First-principles data

When the band of the symmetric C-H stretch of CH3 bonded to C (mixed with the antisymmetric C-H stretch of CH2 bonded to C and N; 3 modes per cell) at the reacting site after the step O-H* + Hf(NEtMe)4 → O-Hf(NEtMe)3* + HNEtMe on OH-terminated α-cristobalite SiO$_2$(101) with 4.9 single Si-OH groups per nm² (1.6 nm² cell) is calculated with r2SCAN+rVV10 (remark: the product may have lower forms), the mean length of the stretching bonds is 1.094 Å and the Cartesian force constant between the bond's two atoms (along the bond) is 29.6 eV/Å². When a Ti-for-Hf substitution adjacent to a Li interstitial defect in m-hafnium(IV) oxide (net spin 0 μB at charge +1 and 1 μB at charge 0) is calculated with DD-r2SCAN (remark: such barriers missed their lab check, and real ones can be far lower), the Marcus capture barrier (electron capture at charge +1) is 0.73 eV.